DFT results

PBE run on SnGe2SeTe2 (P3m1), (11-20) surface, 6.3 Å film finished: VBM depth below vacuum = 4.57 eV
PBE+D3 run on tetragonal tin monoxide, ultrathin sheet, thickness of 4 layers finished: VBM depth below vacuum = 4.19 eV; vs experiment: SnO (P4/nmm): ionisation energy = 4.65 eV (film, p-type, measured in air, photoelectron spectroscopy in air)
HSE06@PBE run on WSTe (P-3m1), sheet, 2 layers finished: VBM depth below vacuum = 3.75 eV
HSE06@PBE run on ZrSSe (P3m1), sheet, 3 layers (remark: doubtful) finished: VBM depth below vacuum = 6.24 eV
revTPSS run on Ta2O5 (Pmmn), (010) surface, 6.6 Å film finished: VBM depth below vacuum = 5.62 eV
LDA run on (11-20) lonsdaleite silicon surface, hydrogen-terminated film, 9.5 Å thick finished: VBM depth below vacuum = 4.86 eV
PBE+D3(BJ) run on monoclinic Mg2SnBr6 (C2/m, #12), ultrathin sheet, 1 monolayer finished: VBM depth below vacuum = 6.31 eV
PBE run on Zn2PCl, ultrathin sheet (remark: doubtful) finished: VBM depth below vacuum = 4.05 eV
PBE run on (11-20) wurtzite gallium antimonide surface, 12.9 Å thick layer finished: VBM depth below vacuum = 4.47 eV; vs experiment: GaSb (F-43m): ionisation energy = 4.71 eV (photothreshold)
HSE06@PBE run on (100) monoclinic SnSi3 surface (C2/m, #12), hydrogen-terminated film, 13.2 Å thick finished: VBM depth below vacuum = 4.95 eV
PBE run on (001) scheelite-type yttrium orthovanadate surface, 11.1 Å thick layer finished: VBM depth below vacuum = 7.21 eV
LDA run on (110) tetragonal InAlN2 surface (I-42d, #122), 5.0 Å thick layer finished: VBM depth below vacuum = 5.35 eV
LDA run on (110) tetragonal Mg3ZnS4 surface (P4/mmm, #123), 5.1 Å thick layer finished: VBM depth below vacuum = 5.68 eV
HSE06 run on β-Ge3N4 (P63/m), (0001) surface, 6.2 Å film finished: VBM depth below vacuum = 7.01 eV
HSE06 run on BiSb3Se3Te3, neutral selenium vacancy (VSe) (next to 1 Bi and 5 Sb) in a sheet, supercell of 20 atoms (remark: doubtful) finished: VBM depth below vacuum = 4.45 eV
LDA run on rhombohedral InGaS2 (R3m, #160), ultrathin sheet, thickness of 2 layers (remark: doubtful) finished: VBM depth below vacuum = 6.45 eV
optB88-vdW run on (11-20) hexagonal RbPb2AsBr2 surface (P-6m2, #187), 8.6 Å thick layer finished: VBM depth below vacuum = 4.04 eV
HSE06@PBE run on (100) tetragonal Ga2AlPAs2 surface (I-4m2, #119), 4.0 Å thick layer finished: VBM depth below vacuum = 5.84 eV
r²SCAN run on InGaSe2, substitutional zinc impurity at the indium site (ZnIn) in a sheet, 1/9 substitution (remark: doubtful) finished: VBM depth below vacuum = 6.12 eV
PBEsol run on (100) monoclinic Mg4ZnO5 surface (C2/m, #12), 12.9 Å thick layer finished: VBM depth below vacuum = 4.29 eV
PBE+D3 run on (001) rock-salt cesium chloride surface, 13.8 Å thick layer finished: VBM depth below vacuum = 5.41 eV; vs experiment: CsCl (Pm-3m): ionisation energy = 7.71 eV (photoelectric threshold)
PBE run on GePtS2Se2, ultrathin sheet finished: VBM depth below vacuum = 5.80 eV
optB88-vdW run on (11-20) α-bismuth surface, 6.9 Å thick layer finished: VBM depth below vacuum = 4.49 eV
PBEsol run on alpha-quartz SiO2 (P3221), (0001) surface, 9.1 Å film finished: VBM depth below vacuum = 8.38 eV; vs experiment: SiO2 (amorphous): ionisation energy = 9.4 eV
LDA run on trigonal Sn3SSe5 (P31m, #157), ultrathin sheet, thickness of 2 layers (remark: doubtful) finished: VBM depth below vacuum = 6.32 eV
PBEsol run on (010) orthorhombic Sc2InN3 surface (Immm, #71), 9.2 Å thick layer finished: VBM depth below vacuum = 4.10 eV
PBEsol run on (11-20) trigonal Si3CGe2 surface (P3m1, #156), 3.6 Å thick layer finished: VBM depth below vacuum = 4.94 eV
LDA run on GaAlP2 (P-4m2), (100) surface, 13.4 Å film finished: VBM depth below vacuum = 5.64 eV
HSE06 run on Mo3Se2S4, ultrathin sheet finished: VBM depth below vacuum = 6.14 eV
HSE06 run on Sb3In2GaSe6Te3, ultrathin sheet (remark: doubtful) finished: VBM depth below vacuum = 4.87 eV
PBEsol run on monoclinic HfTiO4 (hafnium titanate) (P21/m, #11), (010) facet, 7.3 Å thick layer finished: VBM depth below vacuum = 7.41 eV
PBE+D3 run on Ca2SrPBi, (110)-cut slab, thickness ≈ 9 Å, indices referred to the ordered cell, Sb substituted for the outermost Bi finished: VBM depth below vacuum = 3.56 eV